r²SCAN predicts that the Au-Ag-In compound Au$_{3}$Ag$_{2}$In (P-6m2, no. 187) (+1.5% shear deformation between [11-20] and [0001]) (remark: without LO-TO splitting) has a top zone-centre optical mode of 159 1/cm.